DFT results

Formula & Case & Functional & Remark & Base-10 logarithm of the Arrhenius A factor for reaction from the adsorbed precursor state in s⁻¹ at 250 °C & log10 of the surface reaction rate constant relative to the adsorbed state, k in s⁻¹, T = 250 °C \\
\hline
amorphous SiO$_2$ film surface with an areal OH density of 4.1/nm² & reaction Ru(tmm)(CO)3 → Ru(tmm)(CO)2* + CO (Ru(tmm)(CO)3 = tricarbonyl(trimethylenemethane)ruthenium) at a full inhibitor layer of CF3COOH (bound by CF3COOH + OH* → C2O2F3* + H2O; 3.4 per nm²), 1.45 nm² supercell, gas pressure 10 Pa & transition-state theory on r2SCAN+rVV10 & not checked against measurements; an unconfirmed saddle; one patch of a glass that a learned potential made; the slab has a lower form; with estimated vibrations & 11.9 & -9.5 \\
clean TiN(100) & reaction HfCp(OMe)3 → C8H13HfO3* + H* (by C-H scission, with the H going to the surface's N; HfCp(OMe)3 = (cyclopentadienyl)trimethoxohafnium), 1.16 nm² supercell, gas pressure 10 Pa & transition-state theory on r2SCAN+rVV10 & this method missed its lab check on sticking probabilities; crowded by its periodic images & 12.1 & 2.1 \\
Si(100)-(2×1):H with one H per dimer atom & reaction Si-H* + Si3H8 → Si-SiH(SiH3)2* + H2, 1.18 nm² supercell, gas pressure 10 Pa & transition-state theory on r2SCAN+rVV10 & this method missed its lab check on sticking probabilities; with estimated vibrations & 13.0 & -9.6 \\
pristine Ru(0001) & reaction Ru(tmm)(CO)3 → Ru(tmm)(CO)3* (between the inhibitors; Ru(tmm)(CO)3 = tricarbonyl(trimethylenemethane)ruthenium) at a full inhibitor layer of butylamine (bound by BuNH2 → C4H10N* + ½ H2; 2.5 per nm²), 1.57 nm² supercell, gas pressure 10 Pa & transition-state theory on r2SCAN+rVV10 & not checked against measurements; from a constrained structure, not a true saddle; the inhibitors move aside, over an unknown barrier; the top may be a constrained point on the way into the layer; with estimated vibrations & 12.8 & 4.8 \\